First-principles data

When cyclododecasulfur (S) is calculated with the Bethe-Salpeter equation for an X-ray absorption spectrum (on r²SCAN's bands) (remark: at one of S's 4 sites), the cross-section at the first peak of the S K edge by the Bethe-Salpeter equation is 0.61 Mb.
We ran the Bethe-Salpeter equation for an X-ray absorption spectrum (on r²SCAN's bands) on Sc$_2$TeS$_2$ in Immm and found that its cross-section at the first peak of the S K edge by the Bethe-Salpeter equation is 0.19 Mb.
We ran the Bethe-Salpeter equation for an X-ray absorption spectrum (on r²SCAN's bands) on AlPSe$_2$S$_2$ in P222 and found that its cross-section at the first peak of the S K edge by the Bethe-Salpeter equation is 0.29 Mb.
When BeZn$_3$S$_4$ in I$\bar{4}$2m is calculated with the Bethe-Salpeter equation for an X-ray absorption spectrum (on r²SCAN's bands), the cross-section at the first peak of the S K edge by the Bethe-Salpeter equation is 0.28 Mb.
We ran the Bethe-Salpeter equation for an X-ray absorption spectrum (on r²SCAN's bands) on Sn$_2$Bi$_2$S$_5$ in P$\bar{3}$m1 (remark: at one of S's 3 sites) and found that its cross-section at the first peak of the S K edge by the Bethe-Salpeter equation is 0.46 Mb.
We ran the Bethe-Salpeter equation for an X-ray absorption spectrum (on r²SCAN's bands) on ordered GeSe$_{0.75}$S$_{0.25}$ in Pmn2$_1$ and found that its cross-section at the first peak of the S K edge by the Bethe-Salpeter equation is 0.39 Mb.
We ran the Bethe-Salpeter equation for an X-ray absorption spectrum (on r²SCAN's bands) on CuGaSeS in I212121 and found that its cross-section at the first peak of the S K edge by the Bethe-Salpeter equation is 0.26 Mb.
When Dy4MgS7 in C2/m is calculated with the Bethe-Salpeter equation for an X-ray absorption spectrum (on r²SCAN's bands), the cross-section at the first peak of the S K edge by the Bethe-Salpeter equation is 0.21 Mb.
When Bi$_2$Ge$_2$S$_5$ in P$\bar{3}$m1 is calculated with the Bethe-Salpeter equation for an X-ray absorption spectrum (on r²SCAN's bands), the cross-section at the first peak of the S K edge by the Bethe-Salpeter equation is 0.47 Mb.
We ran the Bethe-Salpeter equation for an X-ray absorption spectrum (on r²SCAN's bands) on ordered AgGa$_{0.5}$Al$_{0.5}$S$_2$ in I$\bar{4}$ and found that its cross-section at the first peak of the S K edge by the Bethe-Salpeter equation is 0.24 Mb.
When ScSbS$_3$ in P2$_1$/m is calculated with the Bethe-Salpeter equation for an X-ray absorption spectrum (on r²SCAN's bands) (remark: at one of S's 3 sites), the cross-section at the first peak of the S K edge by the Bethe-Salpeter equation is 0.31 Mb.
When Cd5TeS4 in I-4m2 is calculated with the Bethe-Salpeter equation for an X-ray absorption spectrum (on r²SCAN's bands) (remark: at one of S's 2 sites), the cross-section at the first peak of the S K edge by the Bethe-Salpeter equation is 0.30 Mb.
We ran the Bethe-Salpeter equation for an X-ray absorption spectrum (on r²SCAN's bands) on Al$_2$Zn$_3$SeS$_5$ in R3 (remark: at one of S's 3 sites) and found that its cross-section at the first peak of the S K edge by the Bethe-Salpeter equation is 0.27 Mb.
When GaCdAsS in Pca2$_1$ (element: S) is calculated with the Bethe-Salpeter equation for an X-ray absorption spectrum (on r²SCAN's bands), the cross-section at the first peak of the S K edge by the Bethe-Salpeter equation is 0.26 Mb.
When ZnCu$_2$GeTe$_2$S$_2$ in C2 is calculated with the Bethe-Salpeter equation for an X-ray absorption spectrum (on r²SCAN's bands), the cross-section at the first peak of the S K edge by the Bethe-Salpeter equation is 0.19 Mb.
We ran the Bethe-Salpeter equation for an X-ray absorption spectrum (on r²SCAN's bands) on AgRb$_2$PS$_4$ in P$\bar{1}$ (remark: at one of S's 4 sites) and found that its cross-section at the first peak of the S K edge by the Bethe-Salpeter equation is 0.24 Mb.